Q: What does transition-state theory on HSE06-D3(BJ)//r2SCAN+rVV10 give for the etch step CH2F2(g) → CH2F (on 1 N) + F (on 1 Si), with the surface's N-Si parted (CH2F2 breaking its C-F bond) on bare β-Si3N4(10-10) (1.32 nm² cell) (remark: not checked against measurements)?
A: The log10 of the barrier-crossing rate constant in s⁻¹ from the path's initial state at 25 °C is 11.4, the log10 of the barrier-crossing rate constant in s⁻¹ from the path's initial state at 250 °C is 11.8 and the log10 of the barrier-crossing rate constant in s⁻¹ from the path's initial state at 600 °C is 12.0.

Task: estimate the transition-state theory on r2SCAN+rVV10 result for the reaction O-H* + GeCl4 → O-GeCl3* + HCl (first ligand exchange) on (0001) surface of α-Al2O3, hydroxylated with 15.3 bridging OH per nm² (computational cell spanning 1.37 nm^2) (remark: this method missed its lab check on barriers).
Answer: log10(kf/s⁻¹) at 300 °C starting from the adsorbed pre-reaction complex 7.3 and log10(kf/s⁻¹) at 400 °C starting from the adsorbed pre-reaction complex 8.0

Task: estimate the transition-state theory on HSE06-D3(BJ)//r2SCAN+rVV10 result for the etch step (*Ge)2(*GeH)Ge(OH) + H2O(g) + H2O(g) → (*Ge)(*GeH)Ge(OH)2 + *GeH + H2O(g) (H2O breaking the Ge-Ge back bond, with a second H2O as the proton's relay) on Ge(100)-(2×1), with one OH and one H on each dimer, and every OH on the same side of the row (at the Ge that starts bonded to O at 1.80, Ge at 2.44, Ge at 2.45 and Ge at 2.52 Å, whose 2.45 Å bond breaks, 1.28 nm² cell) (remark: r2SCAN+rVV10 missed its lab check on barriers).
Answer: log₁₀[k(25 °C)/s⁻¹] for reaction from the adsorbed complex -22.7, log₁₀[k(250 °C)/s⁻¹] for reaction from the adsorbed complex -8.0 and log₁₀[k(600 °C)/s⁻¹] for reaction from the adsorbed complex -0.2

Task: estimate the transition-state theory on rev-vdW-DF2//r2SCAN+rVV10 result for the reaction Si-H* + MgCp2 → Si-C5H5* + MgH(C5H5) (ligand's swap with surface hydrogen) on H-terminated Si(100)-(2×1) with one H per dimer atom (computational cell spanning 1.18 nm^2) (remark: not checked against measurements).
Answer: log10(kf/s⁻¹) at 100 °C starting from the adsorbed pre-reaction complex -6.0, log10(kf/s⁻¹) at 200 °C starting from the adsorbed pre-reaction complex -2.0, log10(kf/s⁻¹) at 300 °C starting from the adsorbed pre-reaction complex 0.6 and log10(kf/s⁻¹) at 400 °C starting from the adsorbed pre-reaction complex 2.4

Q: What does transition-state theory on r2SCAN+rVV10 give for the reaction Ta-O-H* + InMe3 → Ta-O-InMe2* + CH4 (next cycle's ligand exchange; following O-H* + TaCl5 → O-TaCl4* + HCl and then O-TaCl4* + H2O → O-TaCl3(OH)* + HCl and then O-TaCl3(OH)* + H2O → O-TaCl2(OH)2* + HCl and then O-TaCl2(OH)2* + H2O → O-TaCl(OH)3* + HCl and then O-TaCl(OH)3* + H2O → O-Ta(OH)4* + HCl; the grafted Ta is bonded to one O and one OH of the surface) on hydroxylated α-cristobalite SiO2(101) (single silanols, 4.9 OH/nm²) (computational cell spanning 1.63 nm^2) (remark: this method missed its lab check on barriers)?
A: The log10(kf/s⁻¹) at 100 °C starting from the adsorbed pre-reaction complex is 9.7, the log10(kf/s⁻¹) at 200 °C starting from the adsorbed pre-reaction complex is 10.2, the log10(kf/s⁻¹) at 300 °C starting from the adsorbed pre-reaction complex is 10.5 and the log10(kf/s⁻¹) at 400 °C starting from the adsorbed pre-reaction complex is 10.7.